formula, space group, system, functional, remark, result
VTi3O8, C2/m, -, LDA, doubtful: it includes the strain energy of another functional's geometry, E_form -3.2 eV per atom
Ga2InYO6, P-3m1, ε_biax = -3% in the (0001) plane, PET-OMAD-S (machine-learned potential), -, V/N 12 Å^3/atom
Sc2GeSiO7, Cm, -, PBEsol, -, frequency of the lowest Γ-point optical mode (negative values denote imaginary frequencies) 110.7 cm⁻¹; average high-frequency dielectric constant 3.725; n_∞ (orientational average) 1.930
GeScInSe4, I-4m2, -, PET-OMat-S (machine-learned potential), -, V/N 25 Å^3/atom
NiCoRuHf, F-43m, -, PET-OMat-S (machine-learned potential), -, frequency of the lowest Γ-point optical mode (negative values denote imaginary frequencies) 145.5 cm⁻¹
AlBiO4, P63mc, -, PBE, -, V/N 26 Å^3/atom
W2GeSi3, C2/m, +0.5% uniaxial strain parallel to [100], PBEsol, -, "near-Fermi-level density of states (DOS, window half-width ≈ 0.4 eV) 0.166 states/eV per atom; elastic strain energy 0.506 meV atom⁻¹; applied uniaxial stress (σ > 0 for tension) 2.329 GPa"
NiCo4Rh2, Imm2, "biaxially strained by -2.4% in the (100) plane, cell otherwise fixed", PBE, -, mean nearest-neighbour distance 2.408 angstrom; minimum first-shell distance around Ni 2.385 angstrom; maximum distance from Ni to its first-shell neighbors 2.713 angstrom
NiZrSi4, R-3m, -, PET-OMat-S (machine-learned potential), -, E_form -0.4 eV per atom
SrGaGeH, P3m1, -, PBEsol, doubtful, CBM effective mass 0.26 m_0
Ca2OsLiO6, Fm-3m, -, MACE-MPA-0 (machine-learned potential), -, V/N 12 Å^3/atom
Ga3In3N4As2, Cm, ε_biax = +1% in the (001) plane, PBEsol, -, V/N 17 Å^3/atom